Computed values

Zn₅Ni₅CaSr [Cmm2], +3% axial strain in the [100] direction
functional: DFT (LDA)
D(E) averaged from about 0.4 eV below to about 0.4 eV above EF: 0.539 states/eV per atom
energy relative to the unstrained structure: 5.496 meV per atom
uniaxial stress (tension positive): 3.720 GPa

AgCrS2 [R3m]
functional: DFT-r2SCAN
bulk modulus B: 86 GPa

HgSbO₂ [R-3m]
functional: DFT-PBEsol
remark: doubtful: it relaxed to a cell whose proportions differ from the given one's by over 8%
D(E) averaged from about 0.2 eV below to about 0.2 eV above EF: 0.525 states/eV per atom
mean Fermi velocity ⟨vF⟩: 2.862 10⁵ m/s
G_Hill: 8.38 GPa
Young's modulus E in the Hill approximation: 23.12 GPa
C11: 98.67 GPa
C12: 57.00 GPa

In4AsN3 [P-43m], +1.5% uniaxial strain along [001], other dimensions held
functional: GFN1-xTB (tight binding)
energy relative to the unstrained structure: 1.247 meV per atom
uniaxial stress (tension positive): 1.357 GPa

GaIn₃Sb₄ [P-43m]
functional: PBE+D3
remark: doubtful; without LO-TO splitting
ω_max(Γ): 173 cm-1

BiNb₂TaO₁₀ [P-4]
functional: DFT-PBEsol
V/N: 14 Å^3/atom

VMnC₂ [P-6m2]
functional: DFT (LDA)
remark: doubtful
mean Fermi velocity ⟨vF⟩: 2.430 10⁵ m/s

BiLi₆KO₆ [R-3m], +1.5% [1-100] uniaxial strain, lateral dimensions fixed
functional: DFT-PBE
average nearest-neighbor distance ⟨dNN⟩: 2.067 Å
smallest first-neighbour distance of oxygen: 1.972 Å
longest O–neighbour distance in the first coordination sphere: 2.171 Å

Ge₂SiN₄ [Cc], (001) biaxial strain, ε = -1.5%
functional: PET-OMat-S (machine-learned potential)
energy relative to the unstrained structure: 6.874 meV per atom
mean in-plane stress σ∥ (positive = tensile): -6.834 GPa

Al₆GaP₇ [Cm]
functional: DFT-r2SCAN
remark: doubtful
effective mass of electrons: 0.33 m₀

AlInN₂ [P3m1]
functional: HSE06@PBE
calculated VBM–CBM gap: 1.2 eV
experimental value: Al0.5In0.5N (alloy, wurtzite, P63mc): optical gap = 2.56 eV (film, sputtered on sapphire, degenerate n-type 10^20-10^21 cm-3, Burstein-Moss shifted)

GaIn₂LuO₆ [P-6m2], fixed ScIn₂GaO₆ cell
functional: DFT-PBE
C33: 270.1 GPa
C44: 60.83 GPa
Poisson's ratio (Hill): 0.362
speed of sound (longitudinal, polycrystalline): 5.910 km/s
vt (polycrystal): 2.750 km/s
θD^el: 396.4 K